DFT results

We ran SCAN+rVV10 on BGaAlP₃ (space group #156) and found that its computed E_g^dir is 1.385 eV.

We ran TM on AlS (space group R-3m) and found that its computed E_g^dir is 2.537 eV.

We ran PBEsol on antimonyl bromide (SbOBr) (space group #129) and found that its computed E_g^dir is 2.058 eV.

When Zn₃Mg₂STe₄ (space group #160) is calculated with HSE06, the computed E_g^dir is 2.127 eV.